crystal; symmetry; case; functional; result; measured
monoclinic Ru1 Si1 Zr1; #11; -; r²SCAN; "N(E) within ~0.4 eV of EF 0.554 states/eV per atom; relative energy vs. the P-62m polymorph 61.91 meV atom⁻¹"; -
W; Im-3m; -1.5% uniaxial strain along [111]; rSCAN; calculated E_gap 0.0 eV; unstrained W (Im-3m): band gap 0 eV (a metal, no gap)